We ran r²SCAN+rVV10 on the ligand transfer F* + AlCl(CH3)2 → CH3* + AlFCl(CH3), which hands CH3 to a top Si atom (originally bonded to 3 N and 1 F) on (0001) surface of β-Si3N4 covered with 6.0 F/nm² and 6.0 NH/nm² (1.50 nm² surface cell) and found that its new C–Si bond length in the product is 1.86 Å.